At the DFT-r2SCAN level, tetragonal Na2MgTiS4 (I-42m) shows a softest optical mode frequency at q = 0 (negative if unstable) of 72.06 1/cm.
According to MACE-MPA-0 (machine-learned potential), hexagonal Ti5Ge3O (P63/mcm) has a softest optical mode frequency at q = 0 (negative if unstable) of 81.93 1/cm.
According to DFT-HSE06, AgAu2In (Cmc21) has a softest optical mode frequency at q = 0 (negative if unstable) of 15.45 1/cm.
At the PET-OMat-S (machine-learned potential) level, orthorhombic FeNi2B (Pnma) shows a softest optical mode frequency at q = 0 (negative if unstable) of 81.15 1/cm.
At the EAM (force field) level, orthorhombic CoCu2Pt2Pd4 (Imm2) shows a softest optical mode frequency at q = 0 (negative if unstable) of 86.13 1/cm.
According to PET-OMat-S (machine-learned potential), cubic TaB12 (Fm-3m) has a softest optical mode frequency at q = 0 (negative if unstable) of -107.8 1/cm.
At the SevenNet-l3i5 (machine-learned potential) level, BaSrHf2O6 (Fm-3m) shows a softest optical mode frequency at q = 0 (negative if unstable) of -107.8 1/cm.
According to MACE-MPA-0 (machine-learned potential), tetragonal Ti2MnPt2CuSn2 (P-4m2) has a softest optical mode frequency at q = 0 (negative if unstable) of 66.45 1/cm.
At the PET-OMat-S (machine-learned potential) level, CrPt6Sn (P4/mmm) shows a softest optical mode frequency at q = 0 (negative if unstable) of 65.79 1/cm.
According to DFT-HSE06, LuCoGe3 (I4mm) has a softest optical mode frequency at q = 0 (negative if unstable) of 79.85 1/cm.
According to MACE-MPA-0 (machine-learned potential), rhombohedral VWHf2C4 (R-3m) has a softest optical mode frequency at q = 0 (negative if unstable) of 73.16 1/cm.
According to SevenNet-0 (machine-learned potential), monoclinic KLiCdS2 (C2/m) has a softest optical mode frequency at q = 0 (negative if unstable) of 43.01 1/cm.
At the PET-OMat-S (machine-learned potential) level, monoclinic Ca3MgZn2N2Bi2 (Pm) (remark: doubtful: it relaxed to a cell whose proportions differ from the given one's by over 8%) shows a softest optical mode frequency at q = 0 (negative if unstable) of 33.97 1/cm.
At the PET-MAD-S 1.6 (machine-learned potential) level, cubic ZrSc3N4 (Pm-3m) shows a softest optical mode frequency at q = 0 (negative if unstable) of 219.6 1/cm.
According to DFT-PBEsol, tetragonal Rb5RhTeO2 (P4/mmm) has a softest optical mode frequency at q = 0 (negative if unstable) of 42.21 1/cm.
At the PET-OMat-S (machine-learned potential) level, VCo3Pd2 (C2/m) shows a softest optical mode frequency at q = 0 (negative if unstable) of 115.0 1/cm.
According to rVV10, C17H13F3O5S (P-1) has a softest optical mode frequency at q = 0 (negative if unstable) of 30.29 1/cm.
According to MACE-MPA-0 (machine-learned potential), cubic Ba2AlSbO6 (Fm-3m) has a softest optical mode frequency at q = 0 (negative if unstable) of 134.0 1/cm.
According to DFT-PBEsol, tetragonal Nb3Al2 (P4/mbm) has a softest optical mode frequency at q = 0 (negative if unstable) of 101.9 1/cm.
According to SevenNet-l3i5 (machine-learned potential), cubic TaIrCu4 (F-43m) has a softest optical mode frequency at q = 0 (negative if unstable) of 39.98 1/cm.
According to PET-OMat-S (machine-learned potential), trigonal RbMgCrCl6 (P312) has a softest optical mode frequency at q = 0 (negative if unstable) of 54.51 1/cm.
At the rVV10 level, rhombohedral Pd2S3 (R-3m) shows a softest optical mode frequency at q = 0 (negative if unstable) of 78.03 1/cm.
According to DFT-HSE06, cubic MnIrCoPb (F-43m) has a softest optical mode frequency at q = 0 (negative if unstable) of 133.7 1/cm.
At the r2SCAN+D3(BJ) level, tetragonal CHN (I4mm) (at a pressure of 4 GPa) shows a softest optical mode frequency at q = 0 (negative if unstable) of 299.6 1/cm.
According to PET-OMAD-S (machine-learned potential), orthorhombic MgCd2ZnTe4 (Pmm2) has a softest optical mode frequency at q = 0 (negative if unstable) of 34.58 1/cm.
At the DFT-PBEsol level, orthorhombic Os2BC3 (Fmm2) shows a softest optical mode frequency at q = 0 (negative if unstable) of 107.6 1/cm.
According to Stillinger-Weber (force field), Hg4CdSe2Te3 (R3m) has a softest optical mode frequency at q = 0 (negative if unstable) of 23.89 1/cm.
According to DFT-PBEsol, tetragonal Ti2Ag5 (I4/mmm) has a softest optical mode frequency at q = 0 (negative if unstable) of 56.50 1/cm.
According to PET-MAD-S 1.6 (machine-learned potential), tetragonal Mg3Au4Al (I4/mmm) has a softest optical mode frequency at q = 0 (negative if unstable) of 38.87 1/cm.
At the DFT-PBEsol level, cubic HfNi4Hg (F-43m) shows a softest optical mode frequency at q = 0 (negative if unstable) of 114.0 1/cm.
At the DFT-PBEsol level, orthorhombic Nb2FeIr3 (Cmmm) shows a softest optical mode frequency at q = 0 (negative if unstable) of 72.52 1/cm.
According to DFT-PBEsol, tetragonal Fe2PtCoNi4 (P4/mmm) has a softest optical mode frequency at q = 0 (negative if unstable) of 123.6 1/cm.